Calculated properties

Al2AsP (P-4m2, No. 115) by LDA => maximum phonon frequency at Γ (simulation cell) 421.3 cm-1